crystal & system & method & remark & intrinsic switching field from the maximum slope of the energy path, forward [MV/cm] & intrinsic coercive field from the maximum slope of the switching path, backward [MV/cm] \\
\hline
Pca2₁ Hf$_{0.5}$Zr$_{0.5}$O$_{2}$ with Sc on 12.5% and W on 6.25% of the cation sites & stress-free, one quasi-random Hf13Zr13Sc4W2O64 cell, uniform polarization reversal with oxygen crossing the cation planes, through Pbcm & DFT (r2SCAN) & the same calculation in r2SCAN+rVV10 missed its lab check; real films switch at far lower fields & 17.7 & 17.4 \\
wurtzite ZnO with Li on 8.33% of the cation sites and compensating vacancies on 4.17% of the O sites & stress-free, one quasi-random Zn44Li4O46 cell, uniform polarization reversal through the layered hexagonal structure & r2SCAN+rVV10 & this method missed its lab check; real films switch at far lower fields & 15.1 & 14.3 \\
polar orthorhombic (Pca21) Hf$_{0.25}$Zr$_{0.75}$O$_{2}$ with Y on 6.25% of the cation sites and compensating vacancies on 1.56% of the O sites & stress-free, one quasi-random Zr23Hf7Y2O63 cell, uniform polarization reversal with the polar and spacer layers swapping roles & DFT (PBEsol) & the same calculation in r2SCAN+rVV10 missed its lab check; real films switch at far lower fields & 8.8 & 6.9 \\
polar orthorhombic (Pca21) ZrO2 with In on 6.25% of the cation sites and compensating vacancies on 1.56% of the O sites & (111) film at -2% biaxial strain, one quasi-random Zr30In2O63 cell, uniform polarization reversal with the polar and spacer layers swapping roles & DFT (r2SCAN) & the same calculation in r2SCAN+rVV10 missed its lab check; real films switch at far lower fields & 5.9 & 4.0 \\
Zn-Sn co-doped wurtzite AlN with 25% Zn and 25% Sn on the cation sites & stress-free, one quasi-random Al24Zn12Sn12N48 cell, uniform polarization reversal through the layered hexagonal structure & r2SCAN+rVV10 & this method missed its lab check; real films switch at far lower fields & 29.2 & 29.7 \\
polar o-Hf$_{0.5}$Zr$_{0.5}$O$_{2}$ with 12.5% of the cations replaced by Ce & (111) film at +2% biaxial strain, one quasi-random Hf14Zr14Ce4O64 cell, uniform polarization reversal through the tetragonal structure & DFT-LDA & the same calculation in r2SCAN+rVV10 missed its lab check; real films switch at far lower fields & 8.0 & 7.1 \\
Zn-Zr co-doped wurtzite AlN with 8.33% Zn and 8.33% Zr on the cation sites & (0001) film at 0% biaxial strain, one quasi-random Al40Zn4Zr4N48 cell, uniform polarization reversal through the layered hexagonal structure & r2SCAN+rVV10 & this method missed its lab check; real films switch at far lower fields & 30.8 & 31.0 \\
polar orthorhombic (Pca21) HfO$_{2}$ with In on 6.25% of the cation sites and compensating vacancies on 1.56% of the O sites & (111) film at 0% biaxial strain, one quasi-random Hf30In2O63 cell, uniform polarization reversal through the tetragonal structure & DFT (r2SCAN) & the same calculation in r2SCAN+rVV10 missed its lab check; real films switch at far lower fields & 15.8 & 16.4 \\
Pca2₁ HfO$_{2}$ with Sr on 3.12% and W on 3.12% of the cation sites & stress-free, one quasi-random Hf30SrWO64 cell, uniform polarization reversal through the tetragonal structure & DFT-LDA & the same calculation in r2SCAN+rVV10 missed its lab check; probably an upper bound; the tetragonal structure is distorted; real films switch at far lower fields & 17.9 & 18.3 \\
Sr-Zr co-doped wurtzite GaN with 12.5% Sr and 12.5% Zr on the cation sites & stress-free, one quasi-random Ga36Sr6Zr6N48 cell, uniform polarization reversal through the layered hexagonal structure & DFT (r2SCAN) & the same calculation in r2SCAN+rVV10 missed its lab check; real films switch at far lower fields & 28.1 & 28.4 \\
ZrO$_{2}$, polar orthorhombic Pca21 structure, O sublattice 3.12% vacant with no charge compensation & (111) film at 0% biaxial strain, Zr32O62 cell, uniform polarization reversal with the polar and spacer layers swapping roles & r2SCAN+rVV10 & this method missed its lab check; real films switch at far lower fields & 11.3 & 7.6 \\
polar orthorhombic (Pca21) Hf0.5Zr0.5O2 with La on 3.12% of the cation sites and H on 1.56% of the anion sites & stress-free, one quasi-random Zr16Hf15LaO63H cell, uniform polarization reversal with oxygen crossing the cation planes, through Pbcm & DFT (r2SCAN) & the same calculation in r2SCAN+rVV10 missed its lab check; real films switch at far lower fields & 16.6 & 16.5 \\